Calculated properties

crystal; space group; case; functional; remark; calculated bandgap energy [eV]
Co₄FeNi₈; C2/m, No. 12; at 4 GPa; BEEF-vdW; -; 0.00
Ni₂PdSn₂; P3m1, No. 156; (0001)-plane biaxial strain: +0.5%; HSE06; -; 0.00
Mg₇Sn; P6̄m2, No. 187; -; HSE06; -; 0.00
AsGd₃O₇; C222₁, No. 20; keeping the Gd₃NbO₇ lattice; HSE06; -; 3.73
CO2; Pbcn; -; r²SCAN+rVV10; -; 7.14
δ-Al₃Ni₂; -; sheared by +4.5% between the [11̄00] and [112̄0] axes; LDA (VWN); -; 0.00
hexagonal Laves phase Co₃GeMn₂; -; (112̄0)-plane biaxial strain: -1.5%, cell clamped out of plane; HSE06; -; 0.00
F₃GaH₃N; Aem2, No. 39; (010)-plane biaxial strain: +1.5%; HSE06@PBE; -; 7.49
As₂Mg₄P₂Pb; P4/mmm, No. 123; -; r2SCAN; -; 0.00
Pd₆SbY; P4/mmm, No. 123; -2.4% strain applied along the [001] axis; OFR2; -; 0.00
Zr2TiCo3Cu6; Fmmm; +1.6% biaxial strain in the (001) plane; r2SCAN; -; 0.00
Hg₂MgPbTe₄; I4̄2m, No. 121; -; optB88-vdW; -; 0.50
LaGdNi4Ga2; P-6m2; at 4 GPa; HSE06; -; 0.00
Cd₄MnS₄Se; I4̄, No. 82; spin-polarized, FM; HSE06; -; 1.87
Na2TeF6; P-31m; P-31m order with 67% unlike pairs; DSH; -; 8.00
ordered GeS₀.₂₅Se₀.₂₅Te₀.₅; C2/m, No. 12; -; HSE06; -; 0.39
S₂Sb; C2/m, No. 12; (001)-plane biaxial strain: +3%; GW (G0W0 from r²SCAN); -; 1.41
full-Heusler Co₂GaZr; Fm3̄m, No. 225; (001)-plane biaxial strain: +1%; r2SCAN; -; 0.00
C₁₀H₂₂Cl₄Se₂Sn; C2/c, No. 15; -; TM; -; 3.17
Bi4As2Se3; P-3m1; -0.75% uniaxial strain along [1-100]; r²SCANh; -; 0.94
Al₂Ga₄InN₇; R3m, No. 160; -; LDA; -; 1.16
C₁₆H₁₆N₂Se₄; P1̄, No. 2; keeping the C₁₆H₁₆N₂S₄ lattice; DD-RSH-CAM; -; 3.09
CdPb₂SnTe₄; Fmmm, No. 69; -; HSE06; -; 0.17
ordered Sn₀.₆₂₅Ge₀.₃₇₅O; P4mm, No. 99; (001)-plane biaxial strain: +0.75%; HSE06@PBE; -; 0.78
BiCu₂InSe₄; I4̄2m, No. 121; -; HSE06; -; 1.30
In₃N₆Sc₂Y; Cm, No. 8; -; HSE06; -; 2.16
Li2Ti3NbO8; P4332; -; OFR2; -; 0.00
Bi₂GeZr₆; P6̄2c, No. 190; -; HSE06; -; 0.00
GeNiZr; Pnma, No. 62; +3% strain applied along the [100] axis; PBEsol+DMFT; -; 0.00
YbIrIn5; P4/mmm; -; HSE06; 4f levels left out; 0.00
As₅Ga; Cc, No. 9; at 8 GPa; HSE12s; -; 0.00
K2ScTlCl6; R3; R3 order with 100% unlike pairs; PBE0-1/3; -; 6.36